{"formula": "Zr₅Ti₇O₂₄", "sg": "Pc", "case": "vanadium atom occupying a Zr lattice site, 2a site at x = 0, y = 0.08, z = 0, growth conditions giving the lowest defect formation energy", "xc": "r2SCAN with HSE06 band edges", "remark": "further charges may be stable; Its formation energy is below zero at every Fermi level, so either the crystal takes up this defect in bulk, or a competing phase that would limit it isn't listed", "defect formation energy at the valence band maximum (q = +1) [eV]": -3.11, "defect formation energy at the valence band maximum (q = 0) [eV]": -0.23, "defect formation energy at the valence band maximum (q = -1) [eV]": 3.21, "defect formation energy at the valence band maximum (q = -2) [eV]": 7.43, "defect formation energy at the valence band maximum (q = -3) [eV]": 13.13}
{"formula": "AuIrF₆", "sg": "P-1", "case": "193Ir nuclear gamma resonance (NGR) spectrum", "xc": "r2SCAN+rVV10", "Ir Mössbauer ΔE_Q [mm/s]": -4.71, "Ir-site V_zz [×10²¹ V/m²]": -27.9, "iridium electric field gradient (EFG) asymmetry parameter": 0.77}
{"formula": "La6AuIn2", "sg": "P-62m", "case": "197Au Mössbauer spectrum", "xc": "DFT (r2SCAN)", "Au Mössbauer ΔE_Q [mm/s]": 3.33, "Au-site V_zz [×10²¹ V/m²]": 31.4, "gold electric field gradient (EFG) asymmetry parameter": 0.07}
{"formula": "Cs₂HgF", "sg": "C2/m", "xc": "r2SCAN+rVV10", "Hg-site V_zz [×10²¹ V/m²]": 15.0, "mercury electric field gradient (EFG) asymmetry parameter": 0.65, "magnitude of e²qQ/h at the Hg site [MHz]": 140, "max. NQR freq. (Hg) [MHz]": 75.0}
{"formula": "Zr6PtBi2", "sg": "P-62m", "xc": "DFT (r2SCAN)", "Pt-site V_zz [×10²¹ V/m²]": 30.0, "platinum electric field gradient (EFG) asymmetry parameter": 0.00, "Bi-site V_zz [×10²¹ V/m²]": 4.24, "magnitude of e²qQ/h at the Bi site [MHz]": 43.3, "max. NQR freq. (Bi) [MHz]": 7.21}
{"formula": "Hg(NH2)Cl", "sg": "Pmma", "case": "at 300 K", "xc": "r2SCAN+rVV10", "frequency ω at which the normalized cumulative κ_L reaches 50% [cm^-1]": 47}
{"formula": "SrCuSbOSe₂", "sg": "P2₁/m", "case": "vanadium atom occupying a Cu lattice site", "xc": "DD-RSH-CAM", "(2-/4-) thermodynamic transition level above the valence band edge [eV]": 2.07, "(2-/4-) thermodynamic transition level below the conduction band edge [eV]": 0.04}
{"formula": "YAg₂ScO₄", "sg": "P-3m1", "case": "electrons as charge carriers", "xc": "HSE06 + spin-orbit coupling", "maximum power factor divided by relaxation time at 600 K [×10¹⁰ W/(m K² s)]": 12, "maximum power factor divided by relaxation time at 900 K [×10¹⁰ W/(m K² s)]": 26}
{"formula": "Cu2O", "sg": "P21/m", "case": "electrons", "xc": "HSE06 + spin-orbit coupling", "Seebeck coefficient S at T = 600 K and doping concentration 1e+20 cm⁻³ [μV K⁻¹]": -53}
{"formula": "Fe₂HfSb", "sg": "Fm-3m", "xc": "r2SCAN + spin-orbit coupling", "orbital moment μ_L of Fe for spins parallel to the c axis [μ_B]": 0.056, "orbital moment of Fe for a-axis magnetisation [μ_B]": 0.048}
{"formula": "AgPd₂O₄", "sg": "C2/m", "xc": "hybrid DFT (HSE06)", "theoretical E_g [eV]": 0.28}
{"formula": "Mg3CoPd12", "sg": "P4/mmm", "xc": "DFT (r2SCAN)", "Co-site V_zz [×10²¹ V/m²]": -1.87, "cobalt electric field gradient (EFG) asymmetry parameter": 0.62, "magnitude of e²qQ/h at the Co site [MHz]": 19.0, "max. NQR freq. (Co) [MHz]": 3.91}
{"formula": "HfRhIrSn", "sg": "F-43m", "case": "193Ir Mössbauer spectrum", "xc": "DFT (r2SCAN)", "Ir Mössbauer ΔE_Q [mm/s]": 0.03, "Ir-site V_zz [×10²¹ V/m²]": 0.182, "iridium electric field gradient (EFG) asymmetry parameter": 0.00}
{"formula": "LaNi4Cu", "sg": "P-6m2", "xc": "r2SCAN + spin-orbit coupling", "magnetocrystalline anisotropy K [MJ/m³]": -0.21, "MAE [meV per magnetic atom]": -0.029}
{"formula": "VMoMnFeAl", "sg": "R3m", "xc": "r2SCAN + spin-orbit coupling", "orbital moment μ_L of Mo for spins parallel to the c axis [μ_B]": -0.002, "orbital moment μ_L of Mn for spins parallel to the c axis [μ_B]": 0.012, "orbital moment μ_L of Fe for spins parallel to the c axis [μ_B]": 0.062, "orbital moment of Mo for a-axis magnetisation [μ_B]": 0.006}
{"formula": "K₄Au₂BiAs", "sg": "Amm2", "case": "197Au nuclear gamma resonance (NGR) spectrum", "xc": "r2SCAN+rVV10", "Au Mössbauer ΔE_Q [mm/s]": -4.95, "Au-site V_zz [×10²¹ V/m²]": -46.6, "gold electric field gradient (EFG) asymmetry parameter": 0.09}